Calculated properties

Calculations on Wadsley–Roth Nb9O25V with r2SCAN+rVV10 yield a density of 4.52 g/cm^3, an energy above the lowest-energy combination of other phases of 5 meV atom⁻¹ and a cohesive energy of 6.81 eV/atom.
With r²SCAN, we obtain for the La-Ni-Zn compound La3NiZn3 (space group Imm2) a density of 6.52 g/cm^3, an energy above the lowest-energy combination of other phases of 27 meV atom⁻¹, a cohesive energy of 3.30 eV/atom and a DOS at EF of 0.83 per eV per atom.